{"compound": "KTlF2", "space_group": "P21/m", "method": "r2SCAN meta-GGA", "electron DOS mass mde [mₑ]": 1.3, "Nc at 300 K [cm⁻³]": 3.7e+19, "energy separation to the next conduction band [eV]": 0.30, "hole effective mass [mₑ]": 0.92, "mh* (DOS) [mₑ]": 1.9, "valence band effective density of states Nv at 300 K [cm⁻³]": 6.6e+19}
{"compound": "PaU₄O₁₀", "space_group": "I4/m", "method": "r²SCAN+U", "average net Bader charge per Pa atom [e]": 2.93, "average net Bader charge per U atom [e]": 2.56, "average net Bader charge per O atom [e]": -1.32}
{"compound": "Y₂RuPdAl₄", "space_group": "Amm2", "method": "r2SCAN meta-GGA", "bare Drude plasma energy [eV]": 3.65, "lowest bare plasma energy over all polarisations [eV]": 3.17, "first (lowest) plasmon energy [eV]": 15.20, "Q_LSP (−ε′/ε″) at 633 nm": 0.17, "opaque-surface solar absorptance α_sol [%]": 42, "daylight transmittance of a 10 nm film [%]": 29}
{"compound": "CsAgCo2Cl8", "space_group": "P1", "method": "HSE06 hybrid DFT", "calculated minimum direct band gap [eV]": 1.71}